First-principles data

hybrid DFT (HSE06) gives Na2Li2PbSb2(0001) [R-3m] (8.4 Å slab) a mean nearest-neighbour distance of 3.026 angstrom, a vertical distance between the film's topmost and bottommost nuclei of 6.584 angstrom and a closest atom–atom distance of 2.932 angstrom.
r2SCAN+SOC gives Sc_{Y} (next to 6 S) in Y3SeS2 [P-3m1] (substituted fraction x = 1/12) a D(E) averaged from about 0.4 eV below to about 0.4 eV above E_F of 0.476 states/eV per atom.